DFT results

ωB97M-V/SMD//B3LYP-D4 run on Si(OSiH3)2(OH)–OSiH3 + H2O (aqueous Si–O cleavage assisted by H3PO4, SiO2 cluster model), 3 further explicit waters, etchant at 1 mol/L, associative path (remark: this method missed its lab check) finished: gas-phase electronic part of the Gibbs energy barrier at 25 °C = -41.3 kJ/mol, continuum solvation part of the Gibbs energy barrier at 25 °C = 49.4 kJ/mol, zero-point part of the Gibbs energy barrier at 25 °C = -1.7 kJ/mol, thermal enthalpy part of the Gibbs energy barrier at 25 °C = -5.4 kJ/mol, entropic (-TΔS) part of the Gibbs energy barrier at 25 °C = 70.8 kJ/mol
ωB97M-V/SMD//B3LYP-D4 run on aqueous-phase reaction in which the HO2⁻ anion oxidizes the Si-H bond of a Si(SiH3)3-H cluster used to model silicon, 3 further explicit waters, etchant at 1 mol/L, multistep oxidation (remark: this method missed its lab check; probably too high, as this functional overestimates saddles with a long O-O bond) finished: gas-phase electronic part of the Gibbs energy barrier at 25 °C = -39.9 kJ/mol, continuum solvation part of the Gibbs energy barrier at 25 °C = 79.6 kJ/mol, zero-point part of the Gibbs energy barrier at 25 °C = -0.2 kJ/mol, thermal enthalpy part of the Gibbs energy barrier at 25 °C = 2.1 kJ/mol, entropic (-TΔS) part of the Gibbs energy barrier at 25 °C = 49.3 kJ/mol
ωB97M-V/SMD//B3LYP-D4 run on aqueous-phase Si-O bond-breaking reaction between the HF2⁻ anion and Si(OH)3-OH, 3 further explicit waters, etchant at 1 mol/L, associative path (remark: this method missed its lab check) finished: gas-phase electronic part of the Gibbs energy barrier at 25 °C = -82.2 kJ/mol, continuum solvation part of the Gibbs energy barrier at 25 °C = 65.7 kJ/mol, zero-point part of the Gibbs energy barrier at 25 °C = 10.6 kJ/mol, thermal enthalpy part of the Gibbs energy barrier at 25 °C = -3.0 kJ/mol, entropic (-TΔS) part of the Gibbs energy barrier at 25 °C = 58.0 kJ/mol
ωB97M-V/SMD//B3LYP-D4 run on the aqueous cleavage of the Si-N bond of Si(OH)3-N(SiH3)2 (a cluster model of silicon nitride) by HCl, 3 further explicit waters, etchant at 1 mol/L, its parts already together, direct path with no adduct (remark: this method missed its lab check; ωB97M-V's Si-N barriers are far below those from measured etch rates) finished: gas-phase electronic part of the Gibbs energy barrier at 25 °C = -63.7 kJ/mol, continuum solvation part of the Gibbs energy barrier at 25 °C = 62.6 kJ/mol, zero-point part of the Gibbs energy barrier at 25 °C = 7.3 kJ/mol, thermal enthalpy part of the Gibbs energy barrier at 25 °C = 3.7 kJ/mol, entropic (-TΔS) part of the Gibbs energy barrier at 25 °C = 45.2 kJ/mol
ωB97M-V/SMD//B3LYP-D4 run on the aqueous oxidation of the Si-H bond of SiH-H on an edge of a ten-atom cage cut from silicon and capped with H, as on a (100) face (a cluster model of silicon) by HO2⁻, 3 further explicit waters, etchant at 1 mol/L, multistep oxidation (remark: this method missed its lab check; probably too high, as this functional overestimates saddles with a long O-O bond) finished: gas-phase electronic part of the Gibbs energy barrier at 25 °C = -64.3 kJ/mol, continuum solvation part of the Gibbs energy barrier at 25 °C = 88.4 kJ/mol, zero-point part of the Gibbs energy barrier at 25 °C = 1.0 kJ/mol, thermal enthalpy part of the Gibbs energy barrier at 25 °C = 2.0 kJ/mol, entropic (-TΔS) part of the Gibbs energy barrier at 25 °C = 50.0 kJ/mol
ωB97M-V/SMD//B3LYP-D4 run on breaking of the Si-C bond by H2O attack on SiF3-CH3 (a molecular model of low-k organosilicate) in aqueous media, 2 further explicit waters, in pure water, associative path (remark: this method missed its lab check) finished: gas-phase electronic part of the Gibbs energy barrier at 25 °C = 102.5 kJ/mol, continuum solvation part of the Gibbs energy barrier at 25 °C = 1.6 kJ/mol, zero-point part of the Gibbs energy barrier at 25 °C = 3.7 kJ/mol, thermal enthalpy part of the Gibbs energy barrier at 25 °C = -6.9 kJ/mol, entropic (-TΔS) part of the Gibbs energy barrier at 25 °C = 56.7 kJ/mol
ωB97M-V/SMD//B3LYP-D4 run on Si cluster model Si(SiH3)3-H undergoing Si-H oxidation by H2O2 in water, 3 further explicit waters, etchant at 1 mol/L, multistep oxidation (remark: this method missed its lab check) finished: gas-phase electronic part of the Gibbs energy barrier at 25 °C = 103.1 kJ/mol, continuum solvation part of the Gibbs energy barrier at 25 °C = 2.9 kJ/mol, zero-point part of the Gibbs energy barrier at 25 °C = -4.0 kJ/mol, thermal enthalpy part of the Gibbs energy barrier at 25 °C = 1.3 kJ/mol, entropic (-TΔS) part of the Gibbs energy barrier at 25 °C = 48.6 kJ/mol
ωB97M-V/SMD//B3LYP-D4 run on NH3-assisted hydrolysis of the Si–Si bond in the silicon cluster model Si(SiH3)(OH)2-SiH3 in aqueous solution, 3 further explicit waters, etchant at 1 mol/L, associative path (remark: this method missed its lab check) finished: gas-phase electronic part of the Gibbs energy barrier at 25 °C = -30.9 kJ/mol, continuum solvation part of the Gibbs energy barrier at 25 °C = 20.0 kJ/mol, zero-point part of the Gibbs energy barrier at 25 °C = 4.2 kJ/mol, thermal enthalpy part of the Gibbs energy barrier at 25 °C = -3.3 kJ/mol, entropic (-TΔS) part of the Gibbs energy barrier at 25 °C = 61.8 kJ/mol
ωB97M-V/SMD//B3LYP-D4 run on the aqueous cleavage of the Ge-Ge bond of GeH(GeH3)(OH)-GeH3 (a cluster model of germanium) by water, 3 further explicit waters, in pure water, direct path with no adduct (remark: this method missed its lab check; ωB97M-V's barriers for Ge and SiGe are far above those from measured etch rates) finished: gas-phase electronic part of the Gibbs energy barrier at 25 °C = 183.1 kJ/mol, continuum solvation part of the Gibbs energy barrier at 25 °C = -77.4 kJ/mol, zero-point part of the Gibbs energy barrier at 25 °C = -4.1 kJ/mol, thermal enthalpy part of the Gibbs energy barrier at 25 °C = 1.4 kJ/mol, entropic (-TΔS) part of the Gibbs energy barrier at 25 °C = 38.7 kJ/mol
ωB97M-V/SMD//B3LYP-D4 run on aqueous cleavage of the Si-N bond of Si(NH2)2-NH in the ring Si(NH2)2NH(SiH2NH)2 (a cluster model of silicon nitride) by water, 3 further explicit waters, in pure water, associative path (remark: this method missed its lab check; ωB97M-V's Si-N barriers are far below those from measured etch rates) finished: gas-phase electronic part of the Gibbs energy barrier at 25 °C = 33.8 kJ/mol, continuum solvation part of the Gibbs energy barrier at 25 °C = -7.6 kJ/mol, zero-point part of the Gibbs energy barrier at 25 °C = 6.5 kJ/mol, thermal enthalpy part of the Gibbs energy barrier at 25 °C = -1.8 kJ/mol, entropic (-TΔS) part of the Gibbs energy barrier at 25 °C = 48.1 kJ/mol
ωB97M-V/SMD//B3LYP-D4 run on the aqueous cleavage of the Si-O bond of SiH(OH)2-OSiH3 (a cluster model of hydrogen silsesquioxane) by HF, 3 further explicit waters, etchant at 1 mol/L, associative path (remark: this method missed its lab check) finished: gas-phase electronic part of the Gibbs energy barrier at 25 °C = 21.8 kJ/mol, continuum solvation part of the Gibbs energy barrier at 25 °C = -26.5 kJ/mol, zero-point part of the Gibbs energy barrier at 25 °C = 7.1 kJ/mol, thermal enthalpy part of the Gibbs energy barrier at 25 °C = -1.5 kJ/mol, entropic (-TΔS) part of the Gibbs energy barrier at 25 °C = 53.1 kJ/mol
ωB97M-V/SMD//B3LYP-D4 run on aqueous etch step in which HF breaks the Si-O bond of the Sn-silicate cluster Si(OH)3-OSn(OH)3, 3 further explicit waters, etchant at 1 mol/L, associative path (remark: this method missed its lab check; the metal has fewer neighbors than in many solids, so may react far more easily than its film; the metal may hold too few waters; forms with a further bridge, which can be much lower, were left out) finished: gas-phase electronic part of the Gibbs energy barrier at 25 °C = 2.3 kJ/mol, continuum solvation part of the Gibbs energy barrier at 25 °C = 57.0 kJ/mol, zero-point part of the Gibbs energy barrier at 25 °C = -1.4 kJ/mol, thermal enthalpy part of the Gibbs energy barrier at 25 °C = -0.8 kJ/mol, entropic (-TΔS) part of the Gibbs energy barrier at 25 °C = 0.6 kJ/mol
ωB97M-V/SMD//B3LYP-D4 run on aqueous Si(OH)3-CH2SiH3 + H3O⁺ acid hydrolysis reaction (Si–C cleavage, cluster model of SiC or SiCO), 1 further explicit water, etchant at 1 mol/L, dissociative path (remark: this method missed its lab check; with so few waters the separated reactants lie too high, so the etchant seems too reactive) finished: gas-phase electronic part of the Gibbs energy barrier at 25 °C = 4.5 kJ/mol, continuum solvation part of the Gibbs energy barrier at 25 °C = 95.9 kJ/mol, zero-point part of the Gibbs energy barrier at 25 °C = 5.6 kJ/mol, thermal enthalpy part of the Gibbs energy barrier at 25 °C = -1.5 kJ/mol, entropic (-TΔS) part of the Gibbs energy barrier at 25 °C = 47.5 kJ/mol
ωB97M-V/SMD//B3LYP-D4 run on the aqueous cleavage of the Si-O bond of Si(OH)3-OPO(OH)2 (a cluster model of phosphosilicate glass) by F⁻, 3 further explicit waters, etchant at 1 mol/L, associative path (remark: this method missed its lab check) finished: gas-phase electronic part of the Gibbs energy barrier at 25 °C = -29.8 kJ/mol, continuum solvation part of the Gibbs energy barrier at 25 °C = 54.4 kJ/mol, zero-point part of the Gibbs energy barrier at 25 °C = 2.0 kJ/mol, thermal enthalpy part of the Gibbs energy barrier at 25 °C = -1.3 kJ/mol, entropic (-TΔS) part of the Gibbs energy barrier at 25 °C = 3.2 kJ/mol
ωB97M-V/SMD//B3LYP-D4 run on Si–H bond-breaking step for Si(OSiH3)2(SiH3)-H + HF in aqueous solution (Si native oxide cluster model), 3 further explicit waters, etchant at 1 mol/L, associative path (remark: this method missed its lab check) finished: gas-phase electronic part of the Gibbs energy barrier at 25 °C = 15.2 kJ/mol, continuum solvation part of the Gibbs energy barrier at 25 °C = 3.4 kJ/mol, zero-point part of the Gibbs energy barrier at 25 °C = 2.8 kJ/mol, thermal enthalpy part of the Gibbs energy barrier at 25 °C = -2.5 kJ/mol, entropic (-TΔS) part of the Gibbs energy barrier at 25 °C = 58.5 kJ/mol
ωB97M-V/SMD//B3LYP-D4 run on acetic acid-induced Ta–O scission in TaO(OH)2-OTaO(OH)2 (a cluster mimicking Ta2O5) in aqueous medium, 3 further explicit waters, etchant at 1 mol/L, a path on which the metal first binds the new group (remark: this method missed its lab check; the metal has fewer neighbors than in many solids, so may react far more easily than its film; the metal may hold too few waters; ωB97M-V's barriers on metals are below measured ones; forms with a further bridge, which can be much lower, were left out) finished: gas-phase electronic part of the Gibbs energy barrier at 25 °C = 50.8 kJ/mol, continuum solvation part of the Gibbs energy barrier at 25 °C = 23.1 kJ/mol, zero-point part of the Gibbs energy barrier at 25 °C = 0.0 kJ/mol, thermal enthalpy part of the Gibbs energy barrier at 25 °C = -3.2 kJ/mol, entropic (-TΔS) part of the Gibbs energy barrier at 25 °C = 6.1 kJ/mol